Simulation summary

Crystal & Method & Remark & Energy of the substitutional Se above the most stable state of Se there [eV] & Energy of the pair of substitutional Se and a vacancy on Ag sites above the most stable state of Se there [eV] & Energy of the Se interstitial or interstitialcy above the most stable state of Se there [eV] \\
\hline
Se grain boundary diffusion along the Σ9 (221)[1-10] symmetric tilt boundary in fcc Ag & RPBE & the same calculation in r2SCAN missed its lab check & 0.00 & 0.25 & 0.48 \\